Computed values

Fe7Ru intermetallic (P-6m2) (at 16 GPa) was studied in PBEsol, where its DOS within ~0.2 eV of EF equals 1.034 states/eV per atom.

SrCo2O3 (strontium cobalt oxide) (Cmmm) (-1.6% biaxial strain in the (010) plane) was studied in PBE, where its DOS within ~0.2 eV of EF equals 0.853 states/eV per atom, its spin polarisation of the electronic states near the Fermi level equals -73.40 %, its maximum atom-resolved spin moment equals 1.182 Bohr magnetons, its ΔE vs. the undeformed cell equals 2.339 meV per atom and its average in-plane stress (tensile positive) equals -1.048 GPa.

Ga3Sb2As (P3m1) (-1.5% biaxial strain in the (0001) plane) was studied in PBE, where its DOS within ~0.2 eV of EF equals 0.026 states/eV per atom.

ScCu2PS2 (I4/mmm) (-3% uniaxial strain along [100]) was studied in PBEsol, where its DOS within ~0.2 eV of EF equals 0.704 states/eV per atom and its ΔE vs. the undeformed cell equals 5.442 meV per atom.

β-LiAl (Fd-3m) was studied in r2SCAN, where its DOS within ~0.2 eV of EF equals 0.154 states/eV per atom and its average Fermi velocity equals 5.254 10⁵ m/s.

CoNiGeSi (Pmn21) (+1.2% uniaxial strain along [010]) was studied in LDA, where its DOS within ~0.2 eV of EF equals 0.360 states/eV per atom, its ΔE vs. the undeformed cell equals 0.641 meV per atom and its stress along the uniaxial loading direction (positive for tension) equals 1.227 GPa.

Na3Sb (sodium antimonide) (Pmm2) (+1.6% uniaxial strain along [010]) was studied in PBEsol (remark: doubtful), where its DOS within ~0.2 eV of EF equals 0.222 states/eV per atom and its average Fermi velocity equals 6.635 10⁵ m/s.

Within PBE, TiHfSi (titanium hafnium silicide) (P63/mmc) (+2.4% biaxial strain in the (0001) plane, other dimensions held) (remark: doubtful) is found to have a DOS within ~0.2 eV of EF of 0.395 states/eV per atom.

Within LDA, Ba2FeMoSe6 (I4/m) (at 4.5 GPa) (remark: doubtful) is found to have a DOS within ~0.2 eV of EF of 0.617 states/eV per atom, a spin polarisation of the electronic states near the Fermi level of -57.57 % and a maximum atom-resolved spin moment of 2.216 Bohr magnetons.

Within r2SCAN, hcp Cu (+2% biaxial strain in the (0001) plane) is found to have a DOS within ~0.2 eV of EF of 0.309 states/eV per atom, an average Fermi velocity of 10.41 10⁵ m/s and an average in-plane stress (tensile positive) of 5.332 GPa.

SrAu2As2 (P4/nmm) was studied in WC, where its DOS within ~0.2 eV of EF equals 0.399 states/eV per atom.

Within PBE, PtSnWS6 (P3m1) is found to have a DOS within ~0.2 eV of EF of 0.160 states/eV per atom.

GePb3C3Sn (Pmm2) (-2.25% uniaxial strain along [100]) was studied in PBE, where its DOS within ~0.2 eV of EF equals 0.187 states/eV per atom.

ordered Sn0.5Si0.5As (P3m1) was studied in rev-vdW-DF2, where its DOS within ~0.2 eV of EF equals 0.405 states/eV per atom and its average Fermi velocity equals 5.652 10⁵ m/s.

Within WC, A15 Ta3Au (+1.5% biaxial strain in the (110) plane) is found to have a DOS within ~0.2 eV of EF of 1.376 states/eV per atom.

Within PBEsol, Sr2IrO4 (strontium iridium oxide) (I4/mmm) is found to have a DOS within ~0.2 eV of EF of 0.510 states/eV per atom.